Simulation summary

## SnWO4 [Pnna], (010) surface
r2SCAN+U results
surface energy: 0.34 J/m2

## Ti₃AlN [Cmcm, No. 63], (011) facet
r²SCAN results
surface energy: 2.16 J/m2